Formula, Symmetry, Case, Method, Remark, Result
ZrRuSi, P-62m, r2SCAN structure, HSE06 + Boltzmann transport with a constant relaxation time, the same calculation in r2SCAN missed its lab check on Hall coefficients for a constant mean free path; so anisotropic that a polycrystal's value can lie far from the mean, "normal Hall coefficient at 295 K (low field along a, negative for n-type conduction) -1.40 ×10⁻¹⁰ m³/C; ordinary part of the weak-field Hall coefficient at 295 K for H//c (RH < 0 if electron-like) -7.29 ×10⁻¹⁰ m³/C; orientationally averaged weak-field ordinary Hall coefficient at 295 K -3.37 ×10⁻¹⁰ m³/C"
Ag2 Bi1 O3, Pnna, "r2SCAN-relaxed structure, a < b < c", r2SCAN + Boltzmann transport with a constant relaxation time, "this method missed its lab check on Hall coefficients for a constant mean free path; its Fermi surface is small, so slight doping could change this greatly; so anisotropic that a polycrystal's value can lie far from the mean", "normal Hall coefficient at 295 K (low field along a, negative for n-type conduction) -394 ×10⁻¹⁰ m³/C; ordinary low-field Hall coefficient RH for B ∥ b at 295 K (negative for electrons) -243 ×10⁻¹⁰ m³/C; ordinary part of the weak-field Hall coefficient at 295 K for H//c (RH < 0 if electron-like) 157 ×10⁻¹⁰ m³/C; orientationally averaged weak-field ordinary Hall coefficient at 295 K -160 ×10⁻¹⁰ m³/C"
Cu3 P1, P-3m1, r2SCAN-optimized geometry, r2SCAN + Boltzmann transport with a constant relaxation time, this method missed its lab check on Hall coefficients for a constant mean free path; the lattice has imaginary phonons at 295 K in one or more functionals; a component's sign depends on the scattering that is assumed, "normal Hall coefficient at 295 K (low field along a, negative for n-type conduction) -0.531 ×10⁻¹⁰ m³/C; ordinary part of the weak-field Hall coefficient at 295 K for H//c (RH < 0 if electron-like) 1.37 ×10⁻¹⁰ m³/C; orientationally averaged weak-field ordinary Hall coefficient at 295 K 0.101 ×10⁻¹⁰ m³/C"
Ag2 Ca1, Imma, "r2SCAN-relaxed structure, a < b < c", r2SCAN + Boltzmann transport with a constant relaxation time, this method missed its lab check on Hall coefficients for a constant mean free path, "normal Hall coefficient at 295 K (low field along a, negative for n-type conduction) -4.72 ×10⁻¹⁰ m³/C; ordinary low-field Hall coefficient RH for B ∥ b at 295 K (negative for electrons) -1.78 ×10⁻¹⁰ m³/C; ordinary part of the weak-field Hall coefficient at 295 K for H//c (RH < 0 if electron-like) -1.83 ×10⁻¹⁰ m³/C; orientationally averaged weak-field ordinary Hall coefficient at 295 K -2.78 ×10⁻¹⁰ m³/C"